Computed values

compound & symmetry & system & method & remark & result \\
\hline
Ag2CdSnSe2S2 & C2 & - & GW (G₀W₀@r²SCAN) & - & calculated Eg^dir 1.17 eV; calculated SOC-corrected band gap 1.15 eV; calculated Eg^dir (with SOC) 1.15 eV \\
Fm-3m SrS(100) on Fm-3m PbS(100) & - & - & r²SCAN+rVV10 & - & interfacial dipole energy -0.92 eV \\
Nd2SiO5 & P2_1/c & - & r²SCAN & - & electron-polaron mass m_pol 3.1 m0 \\
iridium vanadium silicide (Ir2VSi) & P4/mmm & - & r²SCAN & - & Vzz at the Ir nucleus -2.34 ×10²¹ V/m²; asymmetry parameter of the electric field gradient at Ir 0.82; absolute value of eQV_zz/h at the iridium nucleus 46.2 MHz; max. NQR freq. (Ir) 25.6 MHz \\
In0.25Al0.625Ga0.125N–GaN heterointerface, coherently strained to (0001)-oriented GaN & - & - & HSE06 + spin-orbit coupling & - & conduction-band offset (GaN minus In0.25Al0.625Ga0.125N) 0.048 eV \\
PdSO3 & P2_1/m & T = 300 K & r²SCAN+rVV10 & - & median τph (heat carriers, highest-κ direction) 6.3 ps \\
ThNF & R-3m & Th-site Gd & r²SCAN with HSE06 band edges & 4f levels left out & (0/1−) level relative to the valence band maximum 0.04 eV; (0/1−) level's depth below the conduction band minimum 3.24 eV \\
As2Se3 & P-1 & electrons in the conduction band & HSE06 + spin-orbit coupling & - & peak thermoelectric power factor per relaxation time at 900 K 25 ×10¹⁰ W/(m K² s) \\
V-Pd-Cu compound V2Pd6Cu & Fmmm & - & r²SCAN + spin-orbit coupling & - & local orbital moment on V for spin quantisation along the c axis 0.030 μB \\
AgSbSe2 & I41/amd & - & r²SCAN & - & Vzz at the Ag nucleus 3.57 ×10²¹ V/m²; Vzz at the Sb nucleus 5.03 ×10²¹ V/m²; asymmetry parameter of the electric field gradient at Sb 0.00; absolute value of eQV_zz/h at the antimony nucleus 66.0 MHz; max. NQR freq. (Sb) 19.8 MHz \\
AuSn(10-11)/ZnTe(100) interface & - & - & r²SCAN+rVV10 & - & interfacial dipole energy -0.29 eV \\
CdIn4Sb4Se & R3m & electrons in the conduction band & r²SCAN + spin-orbit coupling & The undoped crystal's own electrons and holes change the coefficient by 10 μV/K or more up to 10¹⁸ per cm³ at 300 K, up to 10¹⁸ at 600 K and up to 10¹⁹ at 900 K, and the second set's often at heavier doping and lower temperature too. Those values hang on the gap, and on giving electrons and holes the same relaxation time. r2SCAN can close a real gap. HSE06 gives these bands a gap of 0.09 eV & peak thermoelectric power factor per relaxation time at 600 K 3.3 ×10¹⁰ W/(m K² s); peak thermoelectric power factor per relaxation time at 900 K 12 ×10¹⁰ W/(m K² s) \\